Simulation summary

SrCa2V2O8 [C2/m, monoclinic] by HSE06 → heat of formation -2.96 eV/atom
HfZr2Ir2Cu [C2/m, monoclinic] by r2SCAN → heat of formation -0.73 eV/atom
Sc6Si2GeBr6 [C2/m, monoclinic] by rev-vdW-DF2 → heat of formation -1.48 eV/atom
CrPt3 [P6_3/mmc, hexagonal] by r2SCAN → heat of formation -0.25 eV/atom